Computed values

Within GGA-PBEsol, tetragonal PbAgSeF (P4/nmm, #129) (-1.5% biaxial (001) strain at constant perpendicular cell length) is found to have an energy relative to the unstrained structure of 4.641 meV atom⁻¹ and an average in-plane stress (σ_xx + σ_yy)/2 (tensile > 0) of -2.638 GPa. trigonal Al3Ga2InSb6 (P3m1, #156) ((11-20) in-plane biaxial strain of +2%) was studied in AM05, where its energy relative to the unstrained structure equals 6.772 meV atom⁻¹ and its average in-plane stress (σ_xx + σ_yy)/2 (tensile > 0) equals 1.825 GPa. Within PET-OMat-S (machine-learned potential), CrB-type zirconium monosilicide (uniaxially strained by +2.4% along [010], zero transverse strain) is found to have an energy relative to the unstrained structure of 9.462 meV atom⁻¹ and a uniaxial stress (tension positive) of 6.860 GPa. CaBi2O6 (P-31m) (-1% biaxial strain in the (0001) plane) was studied in MACE-MPA-0 (machine-learned potential), where its energy relative to the unstrained structure equals 2.234 meV atom⁻¹ and its average in-plane stress (σ_xx + σ_yy)/2 (tensile > 0) equals -2.338 GPa. chalcopyrite silver aluminum sulfide (I-42d, #122) ((001) in-plane biaxial strain of +2.4%) was studied in PBEsol+D3(BJ), where its energy relative to the unstrained structure equals 4.350 meV atom⁻¹ and its average in-plane stress (σ_xx + σ_yy)/2 (tensile > 0) equals 1.363 GPa. Within r²SCAN, corundum-type gallium oxide (+4.5% axial strain in the [1-100] direction) is found to have an energy relative to the unstrained structure of 16.34 meV atom⁻¹ and a uniaxial stress (tension positive) of 11.55 GPa. rhombohedral BiCa2Br (R-3m, #166) (-1% axial strain in the [0001] direction) was studied in r2SCAN+SOC, where its energy relative to the unstrained structure equals 0.288 meV atom⁻¹ and its uniaxial stress (tension positive) equals -0.278 GPa. Within GGA-PBEsol, trigonal Cd2Pb4Se5Te (P-3m1, #164) ((0001) in-plane biaxial strain of +0.75%) is found to have an energy relative to the unstrained structure of 0.748 meV atom⁻¹ and an average in-plane stress (σ_xx + σ_yy)/2 (tensile > 0) of 0.587 GPa. zinc-blende GaN (F-43m) (+2% biaxial strain in the (110) plane) was studied in BEEF-vdW, where its energy relative to the unstrained structure equals 10.63 meV atom⁻¹ and its average in-plane stress (σ_xx + σ_yy)/2 (tensile > 0) equals 7.079 GPa. Within r²SCAN, beta-Al2TiO5 (Cmcm) (+1.2% uniaxial strain along [010]) is found to have an energy relative to the unstrained structure of 1.313 meV atom⁻¹ and a uniaxial stress (tension positive) of 3.453 GPa. Sc2AlN3 (C2/m) (+2.25% shear strain between [010] and [100]) was studied in PET-MAD-S 1.6 (machine-learned potential), where its energy relative to the unstrained structure equals 2.380 meV atom⁻¹ and its σ_shear equals 3.287 GPa. AlB4N5 (I-4m2) (-2% uniaxial strain along [110]) was studied in PET-MAD-S 1.6 (machine-learned potential), where its energy relative to the unstrained structure equals 4.084 meV atom⁻¹ and its uniaxial stress (tension positive) equals -9.760 GPa. orthorhombic AlZnTa2 (Amm2, #38) (+3% biaxial (001) strain at constant perpendicular cell length) was studied in PET-MAD-S 1.6 (machine-learned potential), where its energy relative to the unstrained structure equals 32.97 meV atom⁻¹ and its average in-plane stress (σ_xx + σ_yy)/2 (tensile > 0) equals 10.26 GPa. orthorhombic PdSrH4 (Immm, #71) ([001], [100] shear strain component = +1.5%) was studied in r2SCAN+rVV10, where its energy relative to the unstrained structure equals 0.096 meV atom⁻¹ and its σ_shear equals 0.170 GPa. Within PET-OMat-S (machine-learned potential), trigonal Cs2PuCl6 (dicesium hexachloroplutonate) (P-3m1, #164) ((11-20) in-plane biaxial strain of +1.6%) is found to have an energy relative to the unstrained structure of 0.896 meV atom⁻¹ and an average in-plane stress (σ_xx + σ_yy)/2 (tensile > 0) of 0.250 GPa. Within r²SCAN, monoclinic Rb2I2BrCl (Cm, #8) ([001], [010] shear strain component = +2.25%) is found to have an energy relative to the unstrained structure of 0.632 meV atom⁻¹ and a σ_shear of 0.206 GPa. Within r²SCAN, trigonal LaYO3 (lanthanum yttrium oxide) (P-3m1, #164) (-1% axial strain in the [0001] direction) is found to have an energy relative to the unstrained structure of 0.586 meV atom⁻¹ and a uniaxial stress (tension positive) of -1.090 GPa. monoclinic Cu2RbCs3P2 (Pm, #6) ((100) in-plane biaxial strain of -2.4%) was studied in SevenNet-l3i5 (machine-learned potential) (remark: doubtful: it relaxed to a cell whose proportions differ from the given one's by over 8%), where its energy relative to the unstrained structure equals 2.079 meV atom⁻¹ and its average in-plane stress (σ_xx + σ_yy)/2 (tensile > 0) equals -0.391 GPa. Within HSE06+D3(BJ), HfSnS2Se2 (Cm) (-4.5% uniaxial strain along [001]) is found to have an energy relative to the unstrained structure of 16.06 meV atom⁻¹ and a uniaxial stress (tension positive) of -4.956 GPa. Within r2SCAN+D3(BJ)-ATM, rhombohedral ZnCd3SeTe3 (R3m, #160) ((10-10) in-plane biaxial strain of -2.25%) is found to have an energy relative to the unstrained structure of 7.246 meV atom⁻¹ and an average in-plane stress (σ_xx + σ_yy)/2 (tensile > 0) of -1.647 GPa. Within GGA-PBEsol, orthorhombic MoV2O8 (Cmm2, #35) ((001) in-plane biaxial strain of -2%) is found to have an energy relative to the unstrained structure of 9.625 meV atom⁻¹. Within GGA-PBEsol, orthorhombic Al3Ir3TiHf2Mg3 (Imm2, #44) ((001) in-plane biaxial strain of +1.5%) is found to have an energy relative to the unstrained structure of 3.459 meV atom⁻¹ and an average in-plane stress (σ_xx + σ_yy)/2 (tensile > 0) of 2.357 GPa. Within r²SCAN, cubic BeTe (beryllium telluride) (F-43m, #216) (+0.75% axial strain in the [001] direction) is found to have an energy relative to the unstrained structure of 0.313 meV atom⁻¹ and a uniaxial stress (tension positive) of 0.606 GPa. trigonal Zn5CdS4Se2 (P3m1, #156) ([0001], [11-20] shear strain component = +6.75%) was studied in GGA-PBEsol, where its energy relative to the unstrained structure equals 7.045 meV atom⁻¹ and its σ_shear equals 1.572 GPa. Within r²SCAN, tetragonal CdSiP2 (cadmium silicon phosphide) (I-42d, #122) (-1.5% biaxial (001) strain at constant perpendicular cell length) is found to have an energy relative to the unstrained structure of 6.097 meV atom⁻¹ and an average in-plane stress (σ_xx + σ_yy)/2 (tensile > 0) of -3.007 GPa. GeAs2Te4 (R-3m) (-3.6% uniaxial strain along [1-100], other dimensions held) was studied in r2SCAN+rVV10, where its energy relative to the unstrained structure equals 12.14 meV atom⁻¹ and its uniaxial stress (tension positive) equals -4.022 GPa. Within r²SCAN, rhombohedral AlInSc2N4 (R-3m, #166) ((0001) in-plane biaxial strain of -0.75%) is found to have an energy relative to the unstrained structure of 2.164 meV atom⁻¹ and an average in-plane stress (σ_xx + σ_yy)/2 (tensile > 0) of -3.934 GPa. Within SevenNet-0 (machine-learned potential), WFe3Si2 (P4/mmm) (+1.5% uniaxial strain along [100], other dimensions held) is found to have an energy relative to the unstrained structure of 2.621 meV atom⁻¹ and a uniaxial stress (tension positive) of 4.785 GPa. Within optB88-vdW, triclinic CsSiS3 (P-1, #2) (+0.75% axial strain in the [100] direction) is found to have an energy relative to the unstrained structure of 0.346 meV atom⁻¹ and a uniaxial stress (tension positive) of 0.539 GPa. Within vdW-DF2, trigonal In2Ca2S5 (P-3m1, #164) ((0001) in-plane biaxial strain of +0.8%) is found to have an energy relative to the unstrained structure of 0.840 meV atom⁻¹ and an average in-plane stress (σ_xx + σ_yy)/2 (tensile > 0) of 0.661 GPa. GaMo2C MAX phase ((0001) in-plane biaxial strain of +2%) was studied in MACE-MPA-0 (machine-learned potential), where its energy relative to the unstrained structure equals 7.744 meV atom⁻¹ and its average in-plane stress (σ_xx + σ_yy)/2 (tensile > 0) equals 4.505 GPa. zinc-blende BeSe (F-43m) (-0.5% biaxial strain in the (001) plane) was studied in GGA-PBEsol, where its energy relative to the unstrained structure equals 0.413 meV atom⁻¹ and its average in-plane stress (σ_xx + σ_yy)/2 (tensile > 0) equals -0.715 GPa.